First-principles data

## ZnPd3Hf2 [P4mm]
DFT (r2SCAN) results
total magnetic moment per atom: 0.00 μB/atom

## antiperovskite BiCa3N [Pm-3m]
r²SCANh results
total magnetic moment per atom: 0.00 μB/atom

## Ta3Te4Se2 [C2/m]
r²SCAN+rVV10 results
total magnetic moment per atom: 0.00 μB/atom

## SnAl2O5 [Pnnm]
DFT (r2SCAN) results
total magnetic moment per atom: 0.00 μB/atom

## LaOI [P4/nmm]
HSE06+D3 results
total magnetic moment per atom: 0.00 μB/atom

## ZnPr2Sb4 [P-4m2]
DFT (r2SCAN) results
remark: 4f moments left out
total magnetic moment per atom: 0.00 μB/atom

## Ga2Co3Y [P6/mmm]
DFT (r2SCAN) results
total magnetic moment per atom: 0.00 μB/atom

## Y2LiSi2 [P4/mbm]
DFT (r2SCAN) results
total magnetic moment per atom: 0.15 μB/atom

## GeAs4O12 [Pbcn]
DFT (r2SCAN) results
total magnetic moment per atom: 0.00 μB/atom

## PrLiSb [P4/nmm]
DFT (r2SCAN) results
remark: 4f moments left out
total magnetic moment per atom: 0.00 μB/atom

## Rb2GeTeO6 [Fm-3m]
DFT (r2SCAN) results
total magnetic moment per atom: 0.00 μB/atom

## Zn2SrP2 [P-3m1]
r²SCAN+rVV10 results
total magnetic moment per atom: 0.00 μB/atom

## Pr2Ga2Ge [Cmcm]
DFT (r2SCAN) results
remark: 4f moments left out; the magnetic order is undecided
total magnetic moment per atom: 0.00 μB/atom

## Pb3CdZr5 [P6_3/mcm]
DFT (r2SCAN) results
total magnetic moment per atom: 0.00 μB/atom

## Be2PN3 [Cmc2_1]
DFT (r2SCAN) results
total magnetic moment per atom: 0.00 μB/atom

## AlS [R3m]
r²SCAN+D4 results
total magnetic moment per atom: 0.00 μB/atom